Crystal; Space group; Case; Method; Result
Si2CGe; R3m, #160; -; PBE+D3; density of states within about 0.4 eV of the Fermi energy 0.210 states/eV per atom
anti-NiAs-type niobium mononitride; -; -; DFT-r2SCAN; density of states within about 0.4 eV of the Fermi energy 0.184 states/eV per atom
CoAs; Pnma; (010) surface, 7.0 Å film; DFT (LDA); "density of states within about 0.4 eV of the Fermi energy 0.904 states/eV per atom; largest local spin magnetic moment μ_spin 0.000 μ_B"
In2NAs; P3m1; O substituting for N, 1 in 9; DFT-PBEsol; density of states within about 0.4 eV of the Fermi energy 0.200 states/eV per atom